Simulation summary

Compound & Symmetry & Case & Method & Remark & Result \\
\hline
ruthenium(IV) oxide & P4_2/mnm, no. 136 & point defect P(i), most stable site, P next to 3 O, host Ru displaced off the lattice sites, P taken from P2 gas & r2SCAN+rVV10 on rescaled r2SCAN geometries & not checked against measurements; run without spin, though r2SCAN would give the crystal moments & solution energy (without zero-point energy) -1.20 eV; solution energy (with zero-point energy from r2SCAN) -1.11 eV \\
non-crystalline In–Ga–Zn oxide with [In]:[Ga]:[Zn] = 4:1:1 & - & In atom (bonded to 6 O; to 7 O without the defect; 2.58 Å from the defect) at an O vacancy holding one H (charge +1; as H on metal; the missing O was bonded to 3 In and 1 Zn; nearest metals In at 2.2 Å, In at 2.3 Å, Zn at 2.5 Å, In at 2.6 Å and Ga at 3.3 Å) & LAK on r2SCAN geometries & such values missed their lab check, which had only other elements; a learned potential made the glass; the sign means little, as η is near 1 & quadrupole coupling C_Q of ¹¹⁵In -211 MHz \\
porous OSG (SiCOH) network of composition Si27C18O45H54 with three Si atoms for every two methyl groups & - & reaction Si-CH3 + HBr → Si-Br + CH4 of one molecule with one Si-CH3 bond, at one 1.84 Å bond picked as typical, with the attacked Si bonded to 3 O and 1 C, and the leaving C to 3 H and 1 Si at angles of 110°, 111° and 112° to the bond & r2SCAN+rVV10 & not checked against measurements; the glass is a bond-switching model & energy of the molecule beside the bond before it reacts (relative to the free gas and the empty glass) -0.39 eV \\
rhombohedral BTO & - & point defect Gd(Ba) & DFT (r2SCAN) & - & Bader charge of the Gd atom (defect charge +1) 2.23 e \\